## dissociative ionization of gas-phase MoO2(OH)2 by electron impact to give MoO(OH)2⁺ + O + 2e⁻
ωB97M-V//ωB97X-D3(BJ) results
remark: not checked against measurements
thermochemical threshold energy at 0 K: 14.29 eV

## Ta(N(CH3)2)5 adsorbed on N-terminated ε-TaN(10-11)
rev-vdW-DF2 results
remark: this method missed its lab check on binding energies; some starts fell apart, so it may be short-lived
harmonic free energy of adsorption at 10 Pa (200 °C): -0.75 eV
harmonic free energy of adsorption at 10 Pa (300 °C): -0.36 eV
harmonic free energy of adsorption at 10 Pa (400 °C): 0.03 eV

## beta-silicon nitride, Au substitutional on Si, charge 0, spin 1/2, about C1 symmetry, nucleus: N with 2 Si at 1.73 to 1.74 Å and 1 Au at 2.05 Å, 3.05 Å from the atom with the most spin
r2SCAN on HSE06 geometries results
remark: the ground state is unsure; the sign means little, as η is near 1
quadrupole coupling eQVzz/h of ¹⁴N: 4.45 MHz

## Al2O3 on (001)-oriented Ge, Ge atom (bonded to 1 H at 1.54 Å, 1 O at 1.88 Å and 2 Ge at 2.41 Å; 0.9 Å into the Ge from the interface) in a stack
PBEsol ΔSCF on HSE06 geometries results
remark: atoms' shifts narrowly missed their lab check; one small model of the interface
core-level Ge 2p binding-energy shift (relative to the mean line inside the Ge): 0.70 eV
initial-state part of the Ge 2p shift (relative to the mean line inside the Ge): 0.26 eV
final-state (screening) part of the Ge 2p shift (relative to the mean line inside the Ge): 0.44 eV

## Si(100)-(2×1) with the dangling bond of each dimer atom saturated by H, band of the umbrella of CH3 bonded to Al (2 modes per cell) at the reacting site after the step Si-H* + AlMe3 → Si-AlMe2* + CH4, 1.2 nm² cell
r2SCAN+rVV10 results
remark: not checked against measurements; this method's intensities are noisy on Si and Ge, and weak ones by twofold or more; the product may have lower forms
infrared intensity (per cell, field normal to the surface): 12 km/mol

## ferroelectric orthorhombic hafnium oxide, Hf monovacancy adjacent to a W substitutional on Hf, in the lowest form on its migration path
GGA-PBEsol results
remark: a rival form or path lies close; not checked against measurements
relaxation volume (charge -2, Fermi level at the valence band top): 4.3 Å³
relaxation volume (charge -2, Fermi level at the conduction band bottom): 0.7 Å³

## isolated neutral Ag–Re atom pair, lowest electronic state found, relative to the separate atoms
scalar-relativistic LDA results
remark: not checked against measurements; lacks spin-orbit coupling, which matters here
interaction energy (1.1 Å apart): 156.0 eV
interaction energy (1.2 Å apart): 98.07 eV
interaction energy (1.3 Å apart): 62.17 eV
interaction energy (1.4 Å apart): 39.65 eV
interaction energy (1.5 Å apart): 25.35 eV
interaction energy (1.6 Å apart): 15.85 eV

## surface reaction Al(N(CH3)3)_ad → Al_ad + N(CH3)3_ad on the (111) facet of Ni
harmonic transition-state theory on r2SCAN+rVV10//rev-vdW-DF2 results
remark: the same calculation in rev-vdW-DF2 missed its lab check on barriers
log10 of the forward rate constant in s⁻¹ (200 °C): 2.9
log10 of the forward rate constant in s⁻¹ (300 °C): 4.7
log10 of the forward rate constant in s⁻¹ (400 °C): 6.0
log10 of the backward rate constant in s⁻¹ (300 °C, per site at unit coverages): 7.5